DFT results

## Mg2SnBr6 [C2/m], free-standing 2D crystal, 1L
PET-MAD-S 1.6+D3(BJ) (machine-learned potential) results
cleavage energy: 0.18 J/m²

## ordered MoS0.5Se1.5 [Cm], free-standing 2D crystal, 1L
PBE+D3(BJ) results
cleavage energy: 0.55 J/m²

## α-GeSe, free-standing 2D crystal, 3L
rev-vdW-DF2 results
cleavage energy: 0.50 J/m²

## Ni2SbPS6 [P31m], free-standing 2D crystal, 2L
rev-vdW-DF2 results
cleavage energy: 0.40 J/m²

## ordered MgCl0.5Br1.5 [P2/m], free-standing 2D crystal, 2L
PBE+D3(BJ) results
cleavage energy: 0.21 J/m²

## Hf2PS2Cl [Pm], free-standing 2D crystal, 4L
SevenNet-l3i5+D3(BJ) (machine-learned potential) results
cleavage energy: 0.39 J/m²

## ReSTe [R3m], free-standing 2D crystal, 2L
rev-vdW-DF2 results
cleavage energy: 0.55 J/m²

## α-GaGeTe, free-standing 2D crystal, 1L
SevenNet-0+D3(BJ) (machine-learned potential) results
cleavage energy: 0.30 J/m²